First-principles data

## ZrCo6Ge3Si3 (P-6m2), at 6 GPa
DFT (PBEsol) results
calculated bandgap energy: 0.0 eV

## ScAlO3 (R32), +1.5% biaxial strain in the (10-10) plane, other dimensions held
LAK results
calculated bandgap energy: 5.1 eV

## CaZn2P2 (P-3m1)
GW (G0W0@LDA) results
calculated bandgap energy: 1.7 eV

## FeB-type YNi, +1.12% shear strain between [010] and [001]
DFT (PBE) results
calculated bandgap energy: 0.0 eV